Simulation summary

Within harmonic transition-state theory on RPBE//rev-vdW-DF2, the reaction PF3* → PF2* + F* on Co/Si-terminated CoSi2(110) is found to have a decadic logarithm of the forward rate coefficient in s⁻¹ at 200 °C of 2.3, a decadic logarithm of the forward rate coefficient in s⁻¹ at 300 °C of 4.1, a decadic logarithm of the forward rate coefficient in s⁻¹ at 400 °C of 5.4, a log10 of the reverse rate constant in s⁻¹ at 300 °C, per site at unit coverages of 5.1 and a log10 of the probability of reaction per surface impingement from the gas at 300 °C of -5.0.

the gas-phase dissociative ionization e⁻ + BMe2(OPh) → BMe2 + OPh⁺ + 2 e⁻ was studied in r2SCAN-D4//ωB97X-D3(BJ) (remark: not checked against measurements), where its thermodynamic threshold energy at 0 K equals 13.48 eV.

Within harmonic transition-state theory on optB88-vdW//rev-vdW-DF2, the reaction ScCp2Cl* → ScCpCl* + (Cp)* on Al/Sc-terminated Al3Sc(111) precovered with 2.5 (Cp) per nm² (2.03 nm² cell) (remark: the same calculation in rev-vdW-DF2 missed its lab check on clean surfaces' barriers; the path may rise further; a lower path may have been missed; only an estimate, as no saddle converged; may be too fast, as any rise to the separated fragments isn't counted; DFT didn't follow the whole path) is found to have a decadic logarithm of the reactive sticking coefficient at 300 °C in the absence of blocking by the layer of -5.0.

Within HISS, H interstitial in 3:1:2 (In:Mg:Zn) amorphous In-Mg-Zn oxide (mean of the values at the individual sites) (remark: a learned potential made the glass; not checked against measurements) is found to have a lowest one-hop O–O proton transfer barrier, q = +1 of 0.56 eV.

one He atom on free-standing monolayer 1H-WSe2 with one Se vacancy in the upper face was studied in RPBE-D3(0) on r2SCAN+rVV10 geometries (remark: r2SCAN+rVV10 missed its lab check on the few such cases measured; partly strain, at r2SCAN+rVV10's lattice constant), where its potential energy at the permeation saddle point relative to infinite gas–sheet separation equals 5.17 eV and its translocation barrier from the upper-side physisorption well equals 5.21 eV.

Within HSE06 on r2SCAN geometries, a Zn atom (bonded to 4 O; 3.26 Å from the defect) at interstitial H (charge -1; as H on metal; nearest metals Zn at 1.6 Å, In at 1.9 Å, Zn at 2.2 Å, Zn at 3.1 Å and In at 3.2 Å) in a-In-Zn-O (cation ratio In:Zn = 1:5) (remark: such values missed their lab check; a learned potential made the glass; usually not the lowest form at this charge; includes a lasting rearrangement of the glass) is found to have an electric quadrupole interaction constant C_Q(⁶⁷Zn) of -20.7 MHz.

Pca2₁ Hf0.75Zr0.25O2 with 6.25% Gd on cation sites, compensated by vacancies on 1.56% of O sites (fully relaxed, single Hf23Zr7Gd2O63 SQS) was studied in r2SCAN+rVV10, where its ⟨Z*⟩ of Gd equals 4.03 e, its ⟨Z*⟩ of Hf equals 5.19 e, its ⟨Z*⟩ of Zr equals 5.29 e and its ⟨Z*⟩ of O equals -2.61 e.

a short-circuited Mo(110)/wurtzite Al0.67Sc0.33N(0001)/Mo(110) capacitor (8 cation planes thick, ordered alloy with zigzag chains of the rarer cation, bcc Mo strained to fit the film, abrupt single-domain model, with Al in place of all the outermost cations at its top interface, polarized toward the top interface, at the interface that the polarization points away from) was studied in r2SCAN+rVV10 (remark: not checked against measurements), where its interlayer spacing between the last cation layer of the film and the first electrode layer equals 2.55 angstrom, its buckling of the first electrode layer equals 0.29 angstrom, its net Bader charge on the half of the electrode adjacent to the interface equals 3.35 e/nm², its average Bader charge per N atom in the film's outermost N layer equals -2.01 e and its signed distance from the film's outermost cation plane to its outermost nitrogen atom (outward positive) equals 0.86 angstrom.

Within LAK on r2SCAN geometries, an O atom (bonded to 2 Ga and 1 Zn at 1.83 to 1.96 Å) in amorphous Ga-Zn oxide (Ga:Zn = 5:1) (defect-free, quenched sample 5) (remark: such values missed their lab check; a learned potential made the glass) is found to have a ¹⁷O quadrupole coupling constant (C_Q) of 5.29 MHz.

Within r²SCAN, MgF2 [P42/mnm] (rutile-type, pulled along [100] with all other stress components at zero) is found to have an effective elastic modulus of the slowest sound wave at tensile strain ε = 22.5% of 14.3 GPa.

Within harmonic transition-state theory on rev-vdW-DF2, the reaction Pt(MeCp)* → Pt(cyclo[C(CH2)CHCHCHCH])* + H* on Pt(111) (remark: this method missed its lab check on barriers; an adsorbate's ring lies on the surface, and has nearly left its metal; the barrier may be too low, as DFT didn't follow the whole path) is found to have a log10 of the reverse rate constant in s⁻¹ at 300 °C, per site at unit coverages of 5.9.

Within PBEsol on HSE06 geometries, K on Al's site in wurtzite AlN [P63mc] (charge +1, spin 3/2, about C3v symmetry, nucleus: Al with 4 N at 1.86 to 1.89 Å, 1.89 Å from the atom with the most spin, mean of 6 alike) (remark: a state with opposed spins is lower; the ground state is unsure) is found to have a Voronoi atomic spin population ρ of -0.001 electrons.

Within ωB97M-V/SMD//B3LYP-D4, the aqueous cleavage of the Si-Si bond of SiHF-Si on an edge of a ten-atom silicon cage capped with H, as on a (100) face (a cluster model of silicon), by water (helped by H3PO4) (3 added explicit waters, c(etchant) = 1 mol/L, along the associative path) (remark: this method missed its lab check) is found to have a ΔE_elec of the reactant complex vs. separated reactants of -42.0 kJ/mol, a ΔE_elec of TS1 (Si–O formation, H transfer) vs. separated reactants of 20.5 kJ/mol, an electronic energy of intermediate 1 (adduct) referenced to the infinitely separated reactants of 4.6 kJ/mol, a second-transition-state electronic energy ΔE measured from the isolated reactants (Si–Si bond scission) of 25.0 kJ/mol, an E_elec rel. to isolated reactants (2nd intermediate, bond broken, new group on centre) of 27.6 kJ/mol and an E(TS3) − E(separated reactants) for the step with 3 H transfers of 41.5 kJ/mol.

Within r2SCAN on r2SCAN+rVV10 geometries, an O atom (in C4O4W; bonded to C; one of 4 alike) of the adsorbed product of the step W(CO)5* → W(CO)4* + CO* (earlier: W(CO)6 dissociates at its bond to CO) on clean Cu(111) surface (coverage 1.14 × 10¹⁴ cm⁻²) (remark: the product may have lower forms) is found to have a ground-state partial charge on O from Bader analysis of -1.14 e, a Bader atomic charge q(O) in the core-hole final state, hole charge counted of -0.74 e, an extra electrons in the adsorbate's Bader volumes with the core hole relative to the ground state (overestimate of charge transfer) of 0.86 and a highest minus lowest initial-state O 1s core-level shift (CLS) among like atoms of 0.25 eV.

Within HSE06 on r2SCAN+rVV10 geometries, tetragonal (P42/nmc) HfO2 with Al on 6.25% of the cation sites, Gd on 6.25% of the cation sites and compensating vacancies on 3.12% of the O sites (stress-free, one quasi-random Hf28Al2Gd2O62 cell) (remark: the same calculation in r2SCAN+rVV10 missed its lab check; the polar phase is strongly distorted; the tetragonal cell is distorted, and is tetragonal only on average) is found to have a relative energy with respect to the ferroelectric Pca2_1 phase of -45.9 meV per formula unit.

The 17 non-hydroxyl O atoms (those within 4 Å of the defect) at an O vacancy holding two H (charge +2; as one H on metal and a hydroxyl; the missing O was bonded to 1 In, 1 Ga and 2 Zn; nearest metals Zn at 1.9 Å, Zn at 2.0 Å, Ga at 2.2 Å, In at 2.4 Å and Ga at 3.5 Å) in amorphous In-Ga-Zn oxide (In:Ga:Zn = 1:4:1) was studied in r²SCAN (remark: not checked against measurements; a learned potential made the glass; the structure isn't a minimum in HSE06; without the cell's charged background, about 0.2 eV higher per unit of positive charge), where its mean initial-state ΔEB(O 1s) relative to the same atoms with no defect equals 0.07 eV.

Within DD-PBE0 on HSE06 geometries, Al on La's site next to Sr on La's site in hexagonal La2O3 [P-3m1] (charge 0, spin 1/2, about C1 symmetry, nucleus: O with 1 Al at 1.79 Å and 3 La at 2.49 to 3.24 Å, 2.74 Å from the atom with the most spin) (remark: a lower, rearranged state exists) is found to have a Fermi contact hyperfine coupling a_iso of ¹⁷O of -17.4 MHz, a ¹⁷O dipolar hyperfine coupling T (A∥ = a_iso + 2T) of -19.8 MHz, an eQV_zz/h at the ¹⁷O nucleus of 2.15 MHz and a Voronoi atomic spin population ρ of 0.118 electrons.

Within RPBE ΔSCF on r2SCAN+rVV10 geometries, an S atom (bonded to 2 O, and to Mo of the surface) of intact adsorbed SO2 on clean Mo(110) surface (coverage 0.89 × 10¹⁴ cm⁻²) (remark: not checked against measurements; at best metastable, as a reacted form is lower) is found to have a shift in S 2p3/2 core ionisation energy (binding energy plus adsorbate-free surface work function) relative to sulfur attached to 2 O in SO2 gas of -5.82 eV.

SiH3 adsorbed on Co/Si-terminated CoSi(100) precovered with 1.3 iPr-amd per nm² (1.56 nm² cell, iPr-amd: N,N'-diisopropylacetamidinate) was studied in rev-vdW-DF2 (remark: this method missed its lab check on clean surfaces), where its formation energy with SiH4(g) and H2(g) as reference states equals -1.36 eV.

a lone Cl ad-atom directly on MgO(100), with no layer in between was studied in r2SCAN+rVV10 (remark: this method missed its lab check on barriers), where its lowest hopping diffusion barrier equals 0.324 eV.

Within HISS, HfSiO4/Si(001) interface with a nearby oxygen vacancy (d = 2.7 Å into a-HfSiO4 from interface #1, Si(001) (upper face)/HfSiO4, site CN = 2 (Hf) + 1 (Si)) (remark: one site in one model; shallow levels aren't counted; includes a wider rearrangement of the stack; a lower structure may be missing) is found to have an equilibrium charge state at EF = E_VBM of Si of 2 e and a charge state of lowest formation energy at the Si conduction band minimum of 0.00 e.

Cd_{Zr} in baddeleyite (ZrO2) (charge -1, spin 1/2, about C1 symmetry, nucleus: Zr with 7 O at 2.06 to 2.29 Å, 2.15 Å from the atom with the most spin) was studied in HSE06 (remark: this charge is never the stable one; the isotropic part lacks core polarization), where its b(⁹¹Zr) (axial hf coupling, A∥ = a + 2b) equals 0.61 MHz.

An In atom (bonded to 6 O; 3.89 Å from the defect) at interstitial H (charge +1; as a hydroxyl; nearest metals Ga at 2.4 Å, In at 2.5 Å, In at 2.8 Å, In at 2.9 Å and In at 3.0 Å) in amorphous In-Ga-Zn oxide (In:Ga:Zn = 3:2:1) was studied in r²SCAN (remark: such values missed their lab check, which had only other elements; a learned potential made the glass), where its ¹¹⁵In NQCC (C_Q) equals -166 MHz and its ηQ equals 0.67.

One impact of a neutral 25 eV Ar atom on two-dimensional WSe2 monolayer (0 K slab, normal-incidence trajectory whose line lies 1.12 Å from Se at the top and 1.16 Å from W 1.7 Å under the top) was studied in PBEsol molecular dynamics (remark: not checked against measurements; one trajectory, not a mean), where its maximum depth d_max of Ar below the topmost host atom (negative above it) equals -0.50 angstrom and its greatest recoil energy of any of the slab's atoms equals 5.90 eV.

Hf(NMe2)4 adsorbed on bare WC(0001), ending in W (molecularly adsorbed at 1.14 per nm²) was studied in vdW-DF2 (remark: at best metastable, as a reacted form is lower in r2SCAN+rVV10), where its d_min(N_ads-W_surf) equals 2.47 angstrom.

a shorted metal-ferroelectric-metal structure of Pca2_1 Hf0.5Zr0.5O2(001) with O-terminated RuO2(100) as top and bottom electrodes (8 cation planes thick, ordered alloy, rutile RuO2 strained to fit the film, abrupt single-domain model, polarization counted from cubic fluorite, with 1/2 O removed and 1/2 N added for each outermost cation at its top interface, polarized toward the top interface) was studied in LDA on r2SCAN+rVV10 geometries (remark: not checked against measurements; an electrode reconstructed; an energy is sensitive to spin; the film became distorted at an interface; the reference film became distorted at an interface; includes any change in the interface's reconstruction), where its energy change from the stoichiometric interface (relative to O2 and N2 at 0 K, uncorrected) equals 3.05 eV per O replaced.

Within RPBE on r2SCAN geometries, Ge_Ti substitutional defect in amorphous TiB2 (avg. over sites) (remark: not checked against measurements; a learned potential made the glass; some hops end in hardly any well; other atoms move most in some hops; sites were chosen for an easy hop of the host's atom) is found to have a vacancy exchange barrier with a neighboring Ti vacancy of 0.70 eV.

Within PBEsol on HSE06 geometries, Hf on Si's site next to S on O's site in alpha-quartz SiO2 [P3221] (charge +3, spin 1/2, about C1 symmetry, nucleus: O with 1 Si at 1.66 Å and 1 Hf at 1.89 Å, 2.93 Å from the atom with the most spin) is found to have a Fermi contact hyperfine coupling a_iso of ¹⁷O of -6.39 MHz, a ¹⁷O dipolar hyperfine coupling T (A∥ = a_iso + 2T) of -2.81 MHz, an eQV_zz/h at the ¹⁷O nucleus of -2.74 MHz and a Voronoi atomic spin population ρ of 0.024 electrons.

C_{i}-N_{Si} in Si-I (μ_tot(q = 0) = 1 μB, μ_tot(q = -1) = 0 μB) was studied in r²SCAN, where its configuration coordinate displacement ΔQ for the 0/-1 transition equals 1.16 amu^½ Å and its maximum ionic displacement between the 0 and -1 charge states equals 0.16 angstrom.

Within HSE06 on r2SCAN+rVV10 geometries, P42/nmc-phase ZrO2 whose cation sites are 12.5% Sc and whose O sites are 3.12% vacant, the vacancies compensating the dopant (epitaxially strained to the (111) plane of the polar phase at 0% biaxial strain, in its own lowest-energy orientation, single Zr28Sc4O62 SQS) (remark: the same calculation in r2SCAN+rVV10 missed its lab check; the polar phase is strongly distorted) is found to have an energy above the polar Pca2_1 film of -2.2 meV per formula unit.

Within transition-state theory with Eckart tunneling on PBE0-D3(BJ)//ωB97X-D3(BJ), the gas-phase ligand exchange WH3Br2 + SiH4 → WH4Br + SiH3Br (remark: not checked against measurements; strong spin-orbit coupling is left out) is found to have a log10 k_HPL at 100 °C (k in cm³/molecule/s) of -20.6, a log10 k_HPL at 200 °C (k in cm³/molecule/s) of -19.2, a log10 k_HPL at 300 °C (k in cm³/molecule/s) of -18.2 and a log10 k_HPL at 400 °C (k in cm³/molecule/s) of -17.4.

Os_{Al} in alpha-Al2O3 [R-3c] (charge +3, spin 1, about C1 symmetry, nucleus: O with 1 Os at 1.84 Å and 3 Al at 1.94 to 2.19 Å, 1.84 Å from the atom with the most spin) was studied in HSE06, where its Fermi contact hyperfine coupling a_iso of ¹⁷O equals -3.82 MHz, its ¹⁷O dipolar hyperfine coupling T (A∥ = a_iso + 2T) equals -10.7 MHz, its eQV_zz/h at the ¹⁷O nucleus equals 3.53 MHz, its quadrupolar asymmetry parameter ηQ equals 0.78, its Voronoi atomic spin population ρ equals 0.120 electrons and its PAW-sphere s spin population of the atom equals 0.001 electrons.